{"formula": "HfTiInN", "sg": "P-3m1", "case": "(10-10) surface, 8.2 Å film", "xc": "r2SCAN+SOC", "remark": "doubtful: it includes the strain energy of another functional's geometry", "surface formation energy [J/m²]": 2.27}
{"formula": "BaNiRuGe2", "sg": "I-4m2", "xc": "HSE06", "density of states N(E) averaged over approximately EF ± 0.2 eV [states/eV per atom]": 0.236}
{"formula": "Ba1 I4 O12 Pd1", "sg": "P1", "case": "F_O center (site 4 of 12), 4.17% F substitution", "xc": "WC", "total spin moment ms of the cell [μ_B]": 1, "largest single-site spin moment (m_max) [μ_B]": 0.404}
{"formula": "RuSe2", "sg": "C2/m", "xc": "rMS-RPBEl", "calculated smallest valence-to-conduction band gap at the same k-point [eV]": 0.434}